{"formula": "thermal atomic layer deposition of NiSi on NiSi(010) (Ni/Si-terminated, axes b < a < c), first dose Ni(CO)4, second dose SiH2I2", "case": "doses: 10 Pa for 2 s then 100 Pa for 10 s, with 5 s purges", "xc": "a mean-field microkinetic model on r2SCAN+rVV10//rev-vdW-DF2 (worse than guessing on published processes)", "remark": "this model missed its lab check; growth from the precursor alone may be false; the model has no sink for the precursor's carbon, so any that stays limits growth; saturation is unsure, as dense layers rebuild the surface; unlimited, CVD-like growth from an endless supply of gas, off the film's composition, with solid NiI2 favoured", "net growth per cycle (GPC) of Ni at 100 °C [atoms/nm²]": 5.7, "net growth per cycle (GPC) of Si at 100 °C [atoms/nm²]": 0.00}
{"formula": "thermal ALD, Ni(EtCp)2/CH3CH2OH, Ni on Ni(111)", "case": "doses: 10 Pa for 2 s then 100 Pa for 10 s, with 5 s purges", "xc": "a mean-field microkinetic model on RPBE//rev-vdW-DF2 (worse than guessing on published processes)", "remark": "this model missed its lab check; the model has no sink for the precursor's carbon, so any that stays limits growth; no growth of Ni; that may be false, as this functional puts deposition too far uphill", "net growth per cycle (GPC) of Ni at 100 °C [atoms/nm²]": 0.00, "net growth per cycle (GPC) of Ni at 200 °C [atoms/nm²]": 0.00, "net growth per cycle (GPC) of Ni at 300 °C [atoms/nm²]": 0.00, "net growth per cycle (GPC) of Ni at 400 °C [atoms/nm²]": 0.00}